{"compound": "AlMe3 adsorbed on fluorinated monoclinic HfO2(001), with 7.6 bridging F per nm²", "system": "molecularly adsorbed at 0.95 per nm²", "method": "RPBE-D3//r2SCAN+rVV10", "remark": "not checked against measurements; one of several forms of this termination; counts from the monomer, though the vapour can be largely dimers; the surface is metastable, as it has a lower form", "adsorption energy (negative if bound) [eV]": -1.27}
{"compound": "4H-silicon carbide", "system": "Nb_Si, 4H, Si(k) site, q = +1, defect concentration 1×10²⁰ cm⁻³, free-carrier scattering neglected", "method": "PBEsol (partly with r2SCAN force constants) + T-matrix and Boltzmann transport", "remark": "the same calculation in r2SCAN missed its lab check on dopants that give free carriers; the defect's scattering is probably a little low; from a small supercell, whose images affect the defect strongly", "average defect scattering rate of 2 THz phonons from the force-constant difference alone [ns⁻¹]": 0.33, "average defect scattering rate of 3 THz phonons from the force-constant difference alone [ns⁻¹]": 1.8, "average defect scattering rate of 4 THz phonons from the force-constant difference alone [ns⁻¹]": 6.4, "average defect scattering rate of 6 THz phonons from the force-constant difference alone [ns⁻¹]": 61, "average defect scattering rate of 8 THz phonons from the force-constant difference alone [ns⁻¹]": 90, "average defect scattering rate of 12 THz phonons from the force-constant difference alone [ns⁻¹]": 36}
{"compound": "Li + Re system (two neutral atoms in free space)", "system": "lowest-lying state found, central collision (b = 0), energy in the centre-of-mass frame", "method": "scalar-relativistic CCSD(T)", "remark": "not checked against measurements", "r_min(E = 300 eV) [Å]": 0.534, "r_min(E = 1000 eV) [Å]": 0.350, "r_min(E = 3000 eV) [Å]": 0.2197}
{"compound": "Si–Ge bond oxidation reaction between Si(GeH₃)(OH)₂-GeH₃ (cluster representation of SiGe) and the aqueous H₂O₂/HF system", "system": "3 additional explicit water molecules, 1 M preassociated etchant, stepwise oxidation", "method": "r2SCAN-D4/SMD//B3LYP-D4", "remark": "this method missed its lab check; the change with temperature is unreliable; ωB97M-V's barriers for Ge and SiGe are far above those from measured etch rates", "log10 of the Eyring rate constant per bond (s⁻¹) at 80 °C and 1 M preassociated etchant": 1.1}
{"compound": "a-In–Ga–Zn–O with cation ratio In:Ga:Zn = 10:1:1", "system": "O atom (bonded to 3 In and 1 Ga; 2.61 Å from the defect) at an O vacancy (charge +2; the missing O was bonded to 3 In; nearest metals In at 1.9 Å, In at 2.2 Å, In at 2.6 Å, In at 3.5 Å and In at 3.7 Å)", "method": "LAK on r2SCAN geometries", "remark": "such values missed their lab check; a learned potential made the glass; the structure isn't a minimum in HSE06; includes a lasting rearrangement of the glass", "¹⁷O quadrupolar coupling constant C_Q [MHz]": 2.53}
{"compound": "β-Si₃N₄(0001) with surface group densities of 6.0 nm⁻² (OH) and 6.0 nm⁻² (NH)", "system": "reaction O-H* + MoO2Br2 → O-MoO2Br* + HBr, lateral cell area: 1.50 nm²", "method": "HSE06-D3(BJ)//r2SCAN+rVV10", "remark": "not checked against measurements; the slab has a lower form", "reaction energy with the products still adsorbed, referenced to the separated reactants [eV]": -0.31, "ΔEr for non-interacting reactants going to non-interacting products [eV]": -0.05, "energy of desorption of the volatile product [eV]": 0.26}
{"compound": "atomic O adlayer on Rh(111)", "system": "simulation cell of 1.01 nm² in the surface plane", "method": "harmonic free energies on optB88-vdW//rev-vdW-DF2", "remark": "rough, and ignores reactions", "equilibrium adsorbate coverage at 200 °C, p(O₂) = 10 Pa [per nm²]": 13.9, "equilibrium adsorbate coverage at 300 °C, p(O₂) = 10 Pa [per nm²]": 9.9, "equilibrium adsorbate coverage at 400 °C, p(O₂) = 10 Pa [per nm²]": 9.9}
{"compound": "hydrogen interstitial at the coincident-site interface joining Al₃Sc(111) to the O-terminated α-quartz-type SiO₂(0001) face", "system": "0.87 nm² of interface per solute atom, surface cell ratio 3:4, relative rotation 30°, residual SiO₂ strain 1.7% / 1.7%", "method": "DFT (PBEsol)", "remark": "not checked against measurements; an idealized interface, with no sites tried inside the SiO2; the partner has distorted; a lower structure may exist", "E_seg at the most stable site, relative to a bulk Al₃Sc interstitial site (negative = bound) [eV]": -1.08}
{"compound": "Cp(ads) → cyclo[CCHCHCHCH](ads) + H(ads) on the Mo(111) surface", "method": "optB88-vdW//rev-vdW-DF2", "remark": "not checked against measurements", "reaction energy for separately adsorbed reactants and products [eV]": 0.03}
{"compound": "wurtzite Al0.75Sc0.25N with La on 16.7% of the cation sites", "system": "(0001) film at -1% biaxial strain, one quasi-random Al28Sc12La8N48 cell", "method": "DFT-LDA", "remark": "not checked against measurements", "clamped static relative permittivity perpendicular to the c axis": 13.41, "clamped static relative permittivity along the c axis": 16.28}
{"compound": "gaseous InMe(SiMe3)", "system": "name: methyl(trimethylsilyl)indium", "method": "ωB97X-D3(BJ)", "Hirshfeld partial charge on indium [e]": 0.24, "net Hirshfeld charge on the Me ligand [e]": -0.21, "Hirshfeld charge on the trimethylsilyl ligand [e]": -0.04, "unpaired spin population on indium from Hirshfeld analysis": 0.70, "sum of Hirshfeld atomic spin populations over the methyl ligand": 0.10, "Hirshfeld spin population on the trimethylsilyl ligand": 0.20}
{"compound": "gas-phase dissociative electron attachment e⁻ + Mo(tBu)F5 → Mo(tBu)F4 + F⁻", "method": "ωB97M-V//ωB97X-D3(BJ)", "remark": "not checked against measurements", "thermochemical threshold at 0 K [eV]": -0.12}